Calculated properties

Formula  Space group  Case  Method  Remark  Result
Co(0001) (clean)  -  band of the bend of CH bonded to two C (the 3rd highest in wavenumber of 3 such; one mode per cell) at the reacting site after the step aniline → NHPh* + H* (aniline dissociates at a bond to H), slab model with a cell area of 0.8 nm²  PBEsol  such values missed their lab check in r2SCAN+rVV10; the product may have lower forms  harmonic wavenumber 801 cm-1
Pca2_1 Hf0.5Zr0.5O2(001) ferroelectric capacitor with Si-terminated CoSi2(001) electrodes under short-circuit boundary conditions  -  8 cation planes thick, ordered alloy, fluorite-type CoSi2 strained to fit the film, abrupt single-domain model, polarization counted from cubic fluorite, with 1/2 O removed and 1/2 N added for each outermost cation at its top interface, polarized away from the top interface  RPBE on r²SCAN+rVV10 geometries  not checked against measurements; the electrode is strained by up to 5.1%; includes any change in the interface's reconstruction  energy change from the stoichiometric interface (relative to O2 and N2 at 0 K, uncorrected) 3.04 eV per O replaced
the gas-phase silylation MoOF4 + Si2Cl6 → MoO(SiCl3)F3 + SiCl3F  -  -  transition-state theory with Eckart tunneling on ωB97M-V//ωB97X-D3(BJ)  not checked against measurements  log10 of the rate constant in cm³ molecule⁻¹ s⁻¹ (100 °C, high-pressure limit) -36.7; log10 of the rate constant in cm³ molecule⁻¹ s⁻¹ (200 °C, high-pressure limit) -32.2; log10 of the rate constant in cm³ molecule⁻¹ s⁻¹ (300 °C, high-pressure limit) -29.2; log10 of the rate constant in cm³ molecule⁻¹ s⁻¹ (400 °C, high-pressure limit) -27.1
substitutional Ni on the Cu site at the coincidence-site interface of Al-terminated θ-CuAl2(001) and Ta-terminated WC-structured TaN(0001)  -  1.08 nm² of interface per solute atom, surface cell ratio 3:15, relative rotation 15°, residual TaN strain 0.1% / -3.7%  r2SCAN  not checked against measurements; an idealized interface, with no sites tried inside the TaN; the host has moments that may be an artifact; the conductor would break within itself first; the fracture surfaces are metastable  free-surface segregation energy from a substitutional site in bulk CuAl2 (negative if bound) (solute on the CuAl2 fracture surface) -0.07 eV
beta-gallium(III) oxide  -  defect pair of a calcium atom occupying a gallium lattice site and lithium at an interstitial site, charge +1, spin 1/2, on the Ga site with 6 O at a mean 2.00 Å, about C1 symmetry, nucleus: Ga with 6 O at 1.94 to 2.07 Å, 2.07 Å from the atom with the most spin  HSE06  the isotropic part lacks core polarization  principal ⁶⁹Ga hyperfine value (smallest in size) -42.8 MHz; principal ⁶⁹Ga hyperfine value (middle in size) -43.5 MHz; principal ⁶⁹Ga hyperfine value (largest in size) -44.6 MHz
pristine m-ZrO2(001)  -  ordered monolayer of the carboxylic acid C9H18O2 (R-COOH → RCOO* + H*, R = octyl, H* on a surface anion)  rev-vdW-DF2  not checked against measurements; the surface may rebuild to a lower form; a small difference, which magnifies errors; at one density or more, includes a rearrangement of the surface  reaction energy per added molecule (on going from 2.48 to 3.73 per nm², negative if favourable) -2.6 eV
Si(100)-(2×1)-H phase with all dimers doubly occupied as H–Si–Si–H  -  band of the bend of SiH bonded to three Si (8 modes per cell) at the reacting site after the step Si-H* + Hf(MeCp)2Me(OMe) → Si-Hf(MeCp)2(OMe)* + CH4, slab model with a cell area of 1.2 nm²  PBEsol  not checked against measurements; the product may have lower forms  infrared intensity (per cell, field normal to the surface) 1.3 km/mol
elementary step SiH3Cl* → SiH3* + Cl* on NiSi(111) (Ni/Si termination, PF3 precoverage 2.6 nm⁻²)  -  periodic surface cell of 1.16 square nanometres  harmonic transition-state theory on optB88-vdW//rev-vdW-DF2  the same calculation in rev-vdW-DF2 missed its lab check on clean surfaces' barriers  log10 of the backward rate constant in s⁻¹ (300 °C, per site at unit coverages) -5.0
In vacancy near the interface of Al2O3 on cation-terminated In0.5Ga0.5As(001)  -  3.3 Å into the In0.5Ga0.5As from interface 2, the lower cation-terminated (001) face of In0.5Ga0.5As against Al2O3, at a site bonded to 4 As, Fermi level at the VBM of In0.5Ga0.5As, against tetragonal In  HSE06  one site in one model; the defect moves or rebonds away from this site; not converged with the cell's size; a hybrid's energy for a metal is a doubtful reference; not checked against measurements  formation energy (charge +3) 1.57 eV
dissociation of adsorbed H2 into 2 adsorbed H on Rh(211) precovered with 2.2 hexafluoroacetylacetonate per nm²  -  1.78 nm² cell, hfac: hexafluoroacetylacetonate  harmonic transition-state theory on r²SCAN+rVV10//rev-vdW-DF2  the same calculation in rev-vdW-DF2 missed its lab check on clean surfaces' barriers; it may split as it lands; the search may have missed a lower arrangement of the layer; the slab's lower magnetic state isn't used  log10 of the forward rate constant in s⁻¹ (200 °C) 13.0; log10 of the forward rate constant in s⁻¹ (300 °C) 13.1; log10 of the forward rate constant in s⁻¹ (400 °C) 13.1
zirconium carbide (ZrC)  Fm-3m  W dissolved, element-rich limits at μ_i = μ_i(pure element) or where a vacancy formation energy reaches zero, other compounds neglected  RPBE on r²SCAN geometries  not checked against measurements  equilibrium activation energy of diffusion as an interstitial, from its most stable site (Zr-rich) 8.85 eV; equilibrium activation energy of diffusion as an interstitial, from its most stable site (C-rich) 9.73 eV
solution equilibrium [MoO4]^2- + C7H6O3 <=> [MoO3(C7H4O3)(H2O)]^2- with water as the solvent  -  ligand, in any protonation state: salicylate  PBE0-D3(BJ)/SMD//B3LYP-D4 with no outer waters  not checked against measurements, and ωB97M-V/SMD's mean absolute error on binding constants is 9.3 log units  log10 of the equilibrium constant at 25 °C -1.5